[DFT-HSE06] AgZnGaS3 (space group Cm): net magnetization = 0.0 μ_B/atom
[B3LYP] Mg7CdZn16As16 (space group C2/m): net magnetization = 0.0 μ_B/atom
[DFT-r2SCAN] CaNi2As2 (space group I4/mmm): net magnetization = 0.0 μ_B/atom
[r2SCAN+rVV10] La2SbBr2 (space group R-3m): net magnetization = 0.0 μ_B/atom
[r2SCAN+U] Y7CuMn8Te8O48 (space group P1) (remark: the magnetic order is undecided): net magnetization = 0.4 μ_B/atom
[r2SCAN+rVV10] Ta2Cr3Si (space group P63/mmc): net magnetization = 0.0 μ_B/atom
[DFT-r2SCAN] Ti8Nb2Os (space group C2/m) (remark: the magnetic order is undecided): net magnetization = 0.0 μ_B/atom
[DFT-r2SCAN] MgCu2Ga3 (space group P4mm): net magnetization = 0.0 μ_B/atom
[DFT-r2SCAN] Ti3GaC4 (space group Pm-3m): net magnetization = 0.0 μ_B/atom
[DFT-r2SCAN] Mg32MnPt16Sn15 (space group Fmm2) (remark: the magnetic order is undecided): net magnetization = 0.1 μ_B/atom
[DFT-r2SCAN] NbV2 (space group Fd-3m): net magnetization = 0.0 μ_B/atom
[DFT-PBEsol] Zn3Bi4Sb2 (space group P-1): net magnetization = 0.0 μ_B/atom